We ran r2SCAN on an atomically thin sheet of monoclinic CrAgP₂S₆ (P2/c, monoclinic) (2-layer) (remark: not the ground state) and found that its largest single-site spin moment (m_max) is 2.888 μ_B.

When the cubic Cu₂YMg (110) surface (Fm-3m, cubic) (7.0 Å thick) is calculated with HSE06 (remark: doubtful), the density of states N(E) averaged over approximately EF ± 0.2 eV is 0.492 states/eV per atom.

When a neutral K vacancy (VK) in monoclinic AuKS₃ (C2/c, monoclinic) (30-atom host supercell, chemical potentials taken from the elemental phases) is calculated with r2SCAN, the energy of formation is 3.54 eV.

We ran r2SCAN on the (100) surface of B3N2As (I-4m2) (4.2 Å film) and found that its average nearest-neighbour interatomic distance is 1.612 Å, its slab thickness between the outermost nuclei is 3.852 Å and its closest atom–atom distance is 1.476 Å.

We ran TASK on tetragonal Co₄Fe (I4/m, tetragonal) and found that its density of states N(E) averaged over approximately EF ± 0.2 eV is 0.732 states/eV per atom, its spin polarization ratio near the Fermi energy is -68.12 % and its largest single-site spin moment (m_max) is 3.051 μ_B.

We ran TM on Au4Cu (I4/m) and found that its density of states N(E) averaged over approximately EF ± 0.2 eV is 0.286 states/eV per atom.

When Cr substituting for W (12-fold site) in W (Pm-3n) (1 in 32) is calculated with r2SCAN, the density of states N(E) averaged over approximately EF ± 0.4 eV is 0.397 states/eV per atom.

We ran PBEsol on a neutral Se self-interstitial (Seᵢ) in monoclinic Zn₆SSe₂Te₃ (Pm, monoclinic) (24-atom host supercell, chemical potentials taken from the elemental phases) and found that its energy of formation is 1.63 eV.

When rhombohedral Zn₂CuBa (R3m, rhombohedral) is calculated with PBEsol (remark: without LO-TO splitting), the highest Γ-point phonon frequency is 205 1/cm.

We ran PBEsol on Mn substituting for Ti in ZrTiAs2 (P63mc) (1 in 8) and found that its substitution energy E_sub is 2.21 eV.

We ran PBEsol on tetragonal FeScC₂ (P4/nmm, tetragonal) and found that its V/N is 9.9 A^3/atom.

When a (11-20) thin film of In₂AuNi (~8 Å thick, outermost In replaced by Al) is calculated with PBEsol, the density of states N(E) averaged over approximately EF ± 0.2 eV is 0.482 states/eV per atom.

When a (100) thin film of Sn₂ZrHfS₈ (~12 Å thick, outermost S replaced by Te) is calculated with HSE06, the calculated minimum vertical band gap is 0.595 eV.

We ran PBEsol on tetragonal Fe₄MnV₅ (P4/mmm, tetragonal) and found that its V/N is 11.4 A^3/atom.

We ran SevenNet-0 (machine-learned potential) on Lu at the Zr position (LuZr) in cubic Al₃Zr (1 out of 8) and found that its substitution energy E_sub is 0.49 eV.

We ran LDA on a neutral P self-interstitial (Pᵢ) in monoclinic La₄SbP₂Se (P2/m, monoclinic) (32-atom host supercell) and found that its density of states N(E) averaged over approximately EF ± 0.4 eV is 0.323 states/eV per atom.